1. Ba2Ag4O3 (Immm): r²SCAN E_f -1.24 eV/atom
2. Sr2WO4S (Pna21): r²SCAN cell volume per atom 16.8 Å³/atom